Simulation summary

compound & case & functional & net magnetic moment μ [μ_B/atom] \\
\hline
α-Fe & (1 1 1) facet, 8.1 Å thick & revPBE & 2.37 \\